{"formula": "VAsBr", "sg": "P3m1, #156", "case": "sheet, N = 2 layers", "xc": "PBE+D3(BJ)", "DOS within ~0.2 eV of EF [states/eV per atom]": 0.815, "spin polarisation in the vicinity of the Fermi level [%]": 13.90, "largest on-site spin moment [μB]": 0.657}
{"formula": "hexagonal Mn3Ga", "sg": "P63/mmc", "case": "(0001) surface, 4.2 Å film", "xc": "PBEsol", "remark": "doubtful: the cells may be in different spin or electronic states, so their differences needn't come from the stated change", "DOS within ~0.2 eV of EF [states/eV per atom]": 1.472}
{"formula": "(11-20)-oriented WC-type MoN surface", "sg": "P-6m2, #187", "case": "film 8.5 angstroms in thickness", "xc": "PBE", "DOS within ~0.2 eV of EF [states/eV per atom]": 0.631}
{"formula": "(001)-oriented B19 IrMo surface", "sg": "Pmma, #51", "case": "film 9.6 angstroms in thickness", "xc": "r2SCAN", "DOS within ~0.2 eV of EF [states/eV per atom]": 0.913}